Simulation summary

formula & symmetry & system & functional & remark & result \\
\hline
reaction Al(CH3CH(CH2)CH3)Cl* → Al(CH3CH(CH2)CH3)* + Cl* on Al-terminated θ-CuAl2(001) & - & - & rev-vdW-DF2 & this method missed its lab check & activation barrier from the adsorbed reactant 0.43 eV \\
amorphous In-Ga-Zn-O (In:Ga:Zn = 2:1:2) & - & O atom (neighbours Ga at 1.86 Å (which has 5 O), Ga at 1.91 Å (5 O), In at 2.15 Å (5 O)), defect-free, melt-quenched sample 1 & r2SCAN ΔSCF & not checked against measurements; a learned potential made the glass & core-level O 1s binding-energy shift (relative to its element's mean in the defect-free film) -0.32 eV \\
gas-phase dissociative ionization e⁻ + SiCpH3 → SiH3 + Cp⁺ + 2 e⁻ & - & - & r2SCAN-D4//ωB97X-D3(BJ) & not checked against measurements & thermochemical threshold energy at 0 K 10.91 eV \\
polar orthorhombic (Pca21) ZrO2 with Mg on 3.12% of the cation sites and compensating vacancies on 1.56% of the O sites & - & (001) film at +1% biaxial strain, one quasi-random Zr31MgO63 cell, uniform polarization reversal with oxygen crossing the cation planes, through Pbcm & DFT (r2SCAN) & the same calculation in r2SCAN+rVV10 missed its lab check; real films switch at far lower fields & intrinsic coercive field from the path's steepest slope (forward) 14.6 MV/cm; intrinsic coercive field from the path's steepest slope (backward) 14.6 MV/cm \\
monoclinic HfO$_2$ & P2$_1$/c & magnesium on the hafnium site adjacent to carbon on the oxygen site, charge state -2, 3-fold coordinated O site, C1 symmetry & RPBE at r2SCAN's lattice & - & bond length C-O (at the defect) 1.597 Å \\
α-cristobalite SiO$_2$(101) terminated by 4.9 non-geminal single silanol groups per nm² & - & reaction O-Mo(NtBu)2(NMe2)* → O-MoH(NtBu)2* + MeN=CH2 (β-hydride elimination; following O-H* + Mo(NtBu)2(NMe2)2 → O-Mo(NtBu)2(NMe2)* + HNMe2; the grafted Mo is bonded to one O of the surface), periodic surface cell, 1.63 nm² & r2SCAN+rVV10 & not checked against measurements & reaction energy (to the separated products) 2.35 eV; reaction energy (to the separated products, at the best site found) 2.16 eV; reaction energy (to the adsorbed products, before desorption) 1.70 eV; desorption energy of the gaseous product 0.65 eV \\
(0001) face of ruthenium with 25% of its hcp hollows filled by oxygen in a 2×2 superstructure & - & surface Ru atom (bonded to 9 Ru, and to C of the adsorbate; 1.2 Å below the adsorbate-free surface's top heavy atom; one of 2 alike) beside reacted InMe3 (split into CH3In (on Ru) and 2 × CH3 (on Ru)), adsorption density 0.99 nm⁻² & r2SCAN on r2SCAN+rVV10 geometries & other products may be lower & Bader charge of Ru (ground state) 0.14 e; Bader charge of Ru (with the core hole, counting its charge) -0.20 e \\
the (302)[010] symmetric tilt grain boundary in rutile TiO2 & - & - & hybrid DFT (HSE06) & from thin grains and few k-points, so it can be tenths of an eV off; the two grains' band edges are offset, which narrows the gap; may depend on the cell's size; a lower structure may exist; the boundary is a wide layer & theoretical band gap 3.38 eV; highest occupied level relative to the bulk valence band maximum -0.15 eV; lowest empty level relative to the bulk conduction band minimum 0.12 eV \\
Mo$_3$Si & Pm$\bar{3}$n & tungsten on the molybdenum site & r2SCAN + defect scattering theory & not checked against measurements; spin-orbit coupling would change it & residual resistivity in the dilute limit 0.126 μΩ cm per at.% \\
W$_5$Si$_3$ & I4/mcm & migration of a lattice Si atom into a neighboring V_Si site, hop by (0, 0, -0.5) in crystal coordinates, 2.47 Å long, between symmetry-related Si sites (4a) & DFT-PBEsol & not checked against measurements & energy barrier 1.14 eV \\
P42/nmc tetragonal ZrO$_2$, Al on 6.25% of cation sites, compensating O vacancies on 1.56% of O sites & - & in-plane cell vectors of the polar phase's (001) plane scaled by -2% biaxial strain, own orientation of lowest energy, one special quasi-random Zr$_{30}$Al$_2$O$_{63}$ cell & DFT (LDA) & not checked against measurements & mean optical permittivity 5.46 \\
a-Al$_2$O$_3$ with a surface OH coverage of 7.2 per nm² & - & Mo(CO)6 adsorbed on a full inhibitor layer of acetylacetone (enol) (bound by Hacac + OH* → C5H7O2* + H2O; 3.6 per nm²), lateral cell area 1.11 nm², under 10 Pa of gas & transition-state theory on ωB97M-V//r2SCAN+rVV10 & not checked against measurements; one patch of a glass that a learned potential made; the slab has a lower form; with estimated vibrations & log10 of the equilibrium fractional coverage by the intact molecule, ignoring reactions (250 °C) -8.3 \\
the reactant complex of the gas-phase abstraction HfCl4 + SiH3 → HfCl3 + SiH3Cl & - & doublet & ωB97X-D3(BJ) & - & entropy at 298 K and 1 bar relative to the separated reactants -133.1 J/(mol K); Hf-Si distance (additional bond between the two reactants) 3.02 Å; Hf-Si Mayer bond order (additional bond between the two reactants) 0.33; total Hirshfeld charge on the first reactant's atoms -0.08 e; net spin population on the first reactant's atoms 0.36 \\
decomposition of adsorbed SiIN(C(CH$_3$)(NCH(CH$_3$)$_2$))(CH(CH$_3$)$_2$) to adsorbed N,N'-diisopropylacetamidinate and adsorbed SiI on the silicon-terminated (111) surface of NiSi$_2$ & - & iPr-amd: N,N'-diisopropylacetamidinate & rev-vdW-DF2 & this method missed its lab check; the surface itself rearranges; a lower path, on which other bonds change too, may exist & activation barrier from the adsorbed reactant 0.98 eV \\
Ta2N & P-3m1 & randomly placed W atoms on Ta sites, 3.0 per 100 lattice sites, or 5% of the Ta sites & DFT-PBEsol & - & typical distance from W to the nearest W 3.47 Å; typical distance from W to the nearest N 2.15 Å; typical distance from W to the nearest Ta 2.93 Å; typical distance from N to the nearest N 3.05 Å; typical distance from N to the nearest Ta 2.15 Å; typical distance from Ta to the nearest Ta 2.94 Å \\
N_O in amorphous In-Ga-Zn-O (In:Ga:Zn = 1:1:2) & - & O site, d(O–Zn) = 1.93, 2.01, 2.11 Å and d(O–In) = 2.08 Å in the defect-free cell & HISS & a learned potential made the glass; not checked against measurements, and a related check on crystals missed; one site in one model & transition level below conduction band (+1/-1) 1.14 eV; transition level above valence band (+1/-1) 2.29 eV \\
a-InGaZnO$_4$ cooled at a rate of 3 × 10¹² K/s & - & O atom (bonded to 3 In and 1 Zn; 3.18 Å from the defect) at an O vacancy holding one H (charge +1; as H on metal; the missing O was bonded to 1 In, 1 Ga and 1 Zn; nearest metals In at 1.7 Å, Ga at 2.1 Å, Zn at 2.2 Å, Zn at 2.8 Å and Ga at 3.0 Å) & DFT (r2SCAN) & such values missed their lab check; a learned potential made the glass & quadrupole coupling C_Q of ¹⁷O -1.65 MHz; field-gradient asymmetry η 0.61 \\
initial intermediate in aqueous-phase Si–N bond breaking by H$_3$PO$_4$ in the Si(NH$_2$)$_3$–NHBH$_2$ cluster model of SiBN & - & 3 further explicit waters, etchant at 1 mol/L, associative path; at this point: adduct & B3LYP-D4/C-PCM & - & Si-N distance (bond to the leaving group) 1.755 Å; Si-O distance (new bond) 1.668 Å; angle between the new bond and the bond to the leaving group 112 degrees \\
CH$_2$C(a) → CH$_2$(a) + C(a), CoSi$_2$(111), Si termination & - & - & harmonic transition-state theory on rev-vdW-DF2 & this method missed its lab check on barriers; the surface itself rearranges & log10 of the forward rate constant in s⁻¹ (200 °C) -2.5; log10 of the forward rate constant in s⁻¹ (300 °C) 0.0; log10 of the forward rate constant in s⁻¹ (400 °C) 1.8; log10 of the backward rate constant in s⁻¹ (300 °C, per site at unit coverages) 7.6 \\
pristine TiN(100) & - & reaction WF6 → WF5* + F*, lateral cell area 1.16 nm², under 10 Pa of gas & transition-state theory on optB88-vdW//r2SCAN+rVV10 & r2SCAN+rVV10 missed its lab check on sticking probabilities; the path was followed in a higher electronic state & Arrhenius activation energy of the reaction from the adsorbed state (250 °C) 0.53 eV; log10 of the rate constant of the reaction from the adsorbed state in s⁻¹ (250 °C) 8.0; log10 of the reverse rate constant in s⁻¹ (250 °C) -4.7; log10 of the reaction probability per collision (250 °C) 0.0 \\
T-phase (P4mm) PbTiO$_3$ (001) layer between two grounded Pt (001) contacts & - & 16 cation planes thick, ending in TiO2 below and PbO above, fcc Pt strained to fit the film, abrupt single-domain model, polarized toward the top interface & r2SCAN+rVV10 & not checked against measurements & out-of-plane zero-field polarization of the structure in the film's middle 92.9 μC/cm²; electric displacement field in the film's middle 92.8 μC/cm²; out-of-plane strain in the film's middle (relative to the bulk at the same in-plane lattice) 0.3 %; mean out-of-plane polar cation-anion offset in the bulk 0.41 Å \\
gaseous BCl2(OiPr) & - & name: dichloro(isopropoxy)borane & ωB97M-V//ωB97X-D3(BJ) & not checked against measurements & vertical ionization energy 11.15 eV; adiabatic ionization energy 10.37 eV \\
isolated neutral Se–Hg atom pair & - & lowest state identified, spin-unrestricted SCF & scalar-relativistic r2SCAN & - & expectation value of S² (1.4 Å apart) 0.00; expectation value of S² (1.5 Å apart) 0.00; expectation value of S² (1.6 Å apart) 0.00; expectation value of S² (1.8 Å apart) 0.00; expectation value of S² (2 Å apart) 0.00; expectation value of S² (2.2 Å apart) 0.00 \\
gas-phase abstraction Ir(MeCp)(chd) + O → Ir(cyclo[C(CH2)CHCHCHCH])(chd) + OH & - & chd: 1,3-cyclohexadiene & PW6B95-D3(BJ)//ωB97X-D3(BJ) & the same calculation in ωB97M-V missed its lab check on transition metals' reaction enthalpies & reaction enthalpy at 298 K -47.7 kJ/mol \\